DFT results

SCAN+rVV10 gives SnNBr (space group R3̄m) a calculated minimum direct band gap of 1.127 eV.

DFT-r2SCAN predicts that WIr₈ (space group I4/mmm) has a formation energy from the elements of -0.2 eV per atom.

vdW-DF-cx gives VRuPd₂ (space group P4/mmm) a N(E) within ~0.2 eV of EF of 0.864 states/eV per atom and an average band velocity magnitude at EF of 3.029 10⁵ m/s.

DFT (LDA) gives Na₂TlInCl₄ (space group Imma) a calculated minimum direct band gap of 3.015 eV.